Computed values

HSE06 run on AuGeSb (No. 198) (remark: doubtful: it includes the strain energy of another functional's geometry) finished: enthalpy of formation = 0.0 eV/atom
HSE06 run on BeP2 (No. 14), +1% biaxial strain in the (010) plane finished: calculated min. direct gap = 1.886 eV, total energy per atom referenced to zero strain = 2.094 meV/atom, average in-plane stress (tensile positive) = 2.040 GPa
r2SCAN+rVV10 run on Hf3RhMn2Al3 (No. 189) finished: volume per atom = 17 A^3/atom
mBEEF run on AuCoS2 (No. 166) finished: enthalpy of formation = -0.5 eV/atom
SevenNet-0 (machine-learned potential) run on BaCa2ZnSi2O8 (P-3m1) finished: enthalpy of formation = -2.8 eV/atom
r2SCAN run on Hf2NbVN4 (No. 2), P-1 order with 60% unlike pairs finished: crystallographic density D_x = 10.62 g cm⁻³, mean nearest-neighbour distance = 2.124 Å, unit cell dimension a = 5.376 Å, unit-cell parameter b = 6.232 Å, cell length c = 6.338 Å
LDA run on PbHfN2 (No. 129) finished: electron effective mass = 0.21 m_e
vdW-DF2 run on HfSnS3Se (Pm) (remark: doubtful: this method may have relaxed the cell to another structure than the given one) finished: volume per atom = 27 A^3/atom
WC run on ZrW2MoSi4 (No. 12) finished: N(E) within ~0.2 eV of E_F = 0.530 states/eV per atom
r2SCAN run on Co3Ti2Si (No. 164) finished: volume per atom = 12 A^3/atom
PBEsol run on BaAu2VSe4 (No. 23), spins alternating (001) planes finished: volume per atom = 26 A^3/atom
PBEsol run on MnGe4Te5 (No. 79) (remark: not the ground state; without LO-TO splitting) finished: highest optical phonon frequency at Γ = 144 1/cm
SevenNet-0 (machine-learned potential) run on Ca2Ni6SnC (R-3m), +2.4% biaxial strain in the (0001) plane, other dimensions held finished: total energy per atom referenced to zero strain = 10.73 meV/atom, average in-plane stress (tensile positive) = 4.346 GPa
rev-vdW-DF2 run on GaBr2 (No. 12), at 6 GPa finished: median of the optical transition energies = 5.971 eV
HSE06 run on V3Co (No. 223), +1% uniaxial strain along [110] finished: total energy per atom referenced to zero strain = 1.092 meV/atom, uniaxial stress (+ tensile, − compressive) = 2.947 GPa
SOGGA11 run on V2Co3Pt (No. 5) finished: calculated band-gap energy = 0.0 eV
r2SCAN run on Mg3Zn3S4Te2 (No. 156) finished: volume per atom = 24 A^3/atom
MACE-MPA-0 (machine-learned potential) run on MgZn4Se2Te3 (No. 160) finished: isotropic shear modulus μ (Hill approximation) = 18.70 GPa, Young's modulus E in the Hill approximation = 49.28 GPa, elastic constant C11 = 74.93 GPa, elastic constant C12 = 32.02 GPa, elastic constant C13 = 26.53 GPa, elastic constant C33 = 86.07 GPa
r2SCAN run on Ti3TaAl2N2 (P-6m2) (remark: doubtful) finished: relative energy vs. P3m1 ordering = 6.073 meV/atom
MACE-MPA-0 (machine-learned potential) run on Mg2CoPN4 (No. 121) finished: isotropic shear modulus μ (Hill approximation) = 66.23 GPa, Young's modulus E in the Hill approximation = 175.8 GPa, maximum zone-centre phonon frequency ω_max of the modelled cell = 758.3 1/cm, ν (Hill average) = 0.327, longitudinal wave speed c_L in a polycrystal = 8.383 km s⁻¹, transverse sound velocity v_t of the polycrystalline aggregate = 4.251 km s⁻¹
EAM (force field) run on Co2PdCu2 (No. 12) finished: volume per atom = 12 A^3/atom
PBEsol run on MnOs6Al5 (No. 65) finished: reflectivity R(λ = 589 nm) = 49.86 %, n at 589 nm = 2.916, k (589 nm) = 2.816, n at 193 nm = 1.839, k (193 nm) = 1.683
PBEsol+DMFT run on HRhS2 (Pmn21) finished: calculated band-gap energy = 0.7 eV
PBEsol run on Fe6GaGe (P-6m2) finished: net spin moment = 1.6 Bohr magnetons per atom
r2SCAN+D3(BJ) run on C6H5NO3 (No. 11), at 1 GPa finished: electron effective mass = 1.95 m_e
OFR2 run on Au2ZnGa3 (No. 132) (remark: doubtful: it includes the strain energy of another functional's geometry) finished: relative energy vs. Pn-3m ordering = 5.435 meV/atom
PBEsol run on Ta2MoOs (Fm-3m) finished: K_0 = 287 GPa
r2SCAN run on ordered W0.25Mo0.75N (No. 12), -2% uniaxial strain along [001] finished: longest N–neighbour distance in the first coordination sphere = 2.200 Å, average strain perpendicular to the loading direction = 0.489 %
MACE-MPA-0+D3(BJ) (machine-learned potential) run on Zn2OCl2 (No. 70), +0.5% uniaxial strain along [001] finished: volume per atom = 17 A^3/atom
PBEsol run on Hf2TiVO8 (Pmm2) finished: enthalpy of formation = -3.2 eV/atom
HISS run on TiTa2NbS8 (P2/m), +5.4% shear strain between [100] and [001] finished: calculated band-gap energy = 0.0 eV
revTPSS run on NiO (Fm-3m), -0.8% biaxial strain in the (001) plane (remark: not the ground state) finished: net spin moment = 1.0 Bohr magnetons per atom